Simulation summary

amorphous SiO2 with 4.1 OH per nm², tricarbonyl(trimethylenemethane)ruthenium adsorbed on a full inhibitor layer of trimethoxy(phenyl)silane (bound by SiPh(OMe)3 + H* → SiC8H11O2* + CH4O; 2.1 per nm²), 1.45 nm² cell, gas at 10 Pa by transition-state theory on optB88-vdW//r2SCAN+rVV10 (remark: not checked against measurements; one patch of a glass that a learned potential made; the slab has a lower form; with estimated vibrations) → log10 θ_eq of the intact molecule at 250 °C, neglecting reactions -6.4